* WO3 (P21/c), interstitial Al: r²SCAN Bader charge of the Al atom in charge state +3 2.60 e
* ordered Hf0.5Zr0.5O2 (No. 4), Al in an interstitial position, ordered phase of the alloy: r²SCAN Bader charge of the Al atom in charge state +3 2.58 e, Bader charge of the Al atom in charge state +1 1.92 e, Bader charge of the Al atom in charge state 0 1.95 e, Bader charge of the Al atom in charge state -1 2.00 e
* substitutional Al_Ti in the a-Ta2O5-based stack between TiN(001) electrodes, O excess 5.2 nm⁻², at interface 1, in the electrode monolayer next to the oxide, with 5 N–defect and 1 O–defect bonds, 8.6×10¹³ cm⁻²: LAK (remark: one site in one model) aluminum Bader charge 2.55 e
* fluorinated alpha-Al2O3(0001), 15.3 F/nm², top Al atom (originally bonded to 3 O and 3 F) carrying 2 dmae (the surface has 2 F fewer; dmae = 2-dimethylaminoethoxide), surface unit cell of 1.37 nm²: r2SCAN+rVV10 (remark: a state may be metastable) QTAIM charge of the Al atom 2.60 e, Q_Bader(ligands, total) -1.64 e, outward relaxation of the Al atom 0.07 angstrom, minimum Al-surface bond length 1.78 angstrom, CN of Al to the surface (remaining bonds, excluding ligands) 4